First-principles data

## H/GaN(000-1), neutral Ge atom on Ga's site, H on three top atoms in four, 1.05 nm² cell
r2SCAN+rVV10 results
remark: the polar slab has an unscreened field
mean length of the Ge atom's bonds to the host in the fourth atomic layer: 1.89 Å
mean Ge-host bond distance (Ge in the 6th atomic layer): 1.88 Å